Simulation summary

At the transition-state theory on optB88-vdW//r²SCAN+rVV10 (no better than guessing on published processes) level, the initial uptake of SiH3(NSi2H6) with no inhibitor on bare TiN(100) substrate compared with an amorphous Si<sub>3</sub>N<sub>4</sub> substrate exposing 4.3 NH<sub>2</sub> and 4.3 NH sites per nm² (precursor partial pressure 10 Pa) (remark: r2SCAN+rVV10 missed its lab check on sticking probabilities; first steps on ideal surfaces, not a film's selectivity; one patch of a glass that a learned potential made; the slab has a lower form; this approach missed its lab check on selectivity; uptake on Si3N4 may be too low; uptake on TiN(100) may be too high) shows a log10 of the uptake rate on TiN(100) over that on Si3N4 (150 °C) of 7.7.